Calculated properties

When Al on Mg's site in Mg2CdTe3 (Cc) (site 4a at 0 0.08 0, in the growth that favours it most) is calculated with r2SCAN+rVV10 with HSE06 band edges, the formation energy E$_{f}$ of the defect with charge +1 for a Fermi level at the top of the valence band is -1.29 eV and the formation energy E$_{f}$ of the defect with charge -1 for a Fermi level at the top of the valence band is 3.84 eV. We ran DFT (r2SCAN) on the (101) facet of BaNb$_{4}$O$_{6}$ (No. 123) (outermost layer NbO$_{2}$, subsurface BaNb and, on the other side, outermost layer NbO$_{2}$, subsurface NbO$_{2}$ and BaNb) and found that its mean surface energy γ is 1.82 J/m2 and its mean tensile surface stress averaged over in-plane directions is 1.4 N/m. We ran r2SCAN with HSE06 band edges on a substitutional lanthanum impurity at the barium site in BaGeTeO$_{6}$ (No. 188) and found that its no. of unpaired e⁻ (charge +1) is 0.00, its no. of unpaired e⁻ (charge 0) is 1 and its no. of unpaired e⁻ (charge -1) is 0.00. We ran hybrid DFT (HSE06) on the (110) surface of BaSbO2Cl (Cmcm) (ending in Ba over Cl, from the bulk band edges) and found that its ionization potential (IP) is 4.31 eV.